With PET-OMat-S (machine-learned potential), we obtain for Sc6Te3S2 [C2] (remark: doubtful: the cell and its end members may not have kept one structure) an alloy formation enthalpy from the C2/m parent compounds Sc₆S₅ and Sc₆Te₅ of 31.03 meV per atom.
With PET-OMat-S (machine-learned potential), we obtain for Sc₆Te₄S [C2/m, no. 12] (remark: doubtful: the cell and its end members may not have kept one structure) an alloy formation enthalpy from the C2/m parent compounds Sc₆S₅ and Sc₆Te₅ of -0.843 meV per atom.